monoclinic Au3Pd3Sn2 [Pm, #6]; GGA-PBEsol; volume 17.2 Å³ per atom
hexagonal HfV [P-6m2, #187]; PET-OMat-S (machine-learned potential); volume 18.3 Å³ per atom